* wurtzite AlN in P63mc, Os on Al's site, charge -2, spin 3/2, about C3v symmetry, nucleus: Al with 4 N at 1.87 to 1.90 Å, 5.22 Å from the atom with the most spin, mean of 6 alike: DD-PBE0 on HSE06 geometries quadrupole coupling eQVzz/h of ²⁷Al 2.37 MHz, net spin on the atom (in its Voronoi cell) 0.003 electrons
* theta-Al2O3 in C2/m, Ga on Al's site next to a vacancy of Al, charge -2, spin 1/2, on the Al site with 4 O at a mean 1.77 Å and the Al site with 4 O at a mean 1.77 Å, about C1 symmetry, nucleus: Al with 6 O at 1.85 to 2.02 Å, 1.9 Å from the atom with the most spin: HSE quadrupole coupling eQVzz/h of ²⁷Al 3.21 MHz, field-gradient asymmetry η 0.28, net spin on the atom (in its Voronoi cell) -0.005 electrons, net s spin on the atom (in its PAW sphere) -0.003 electrons, net p spin on the atom (in its PAW sphere) -0.005 electrons, net d spin on the atom (in its PAW sphere) -0.001 electrons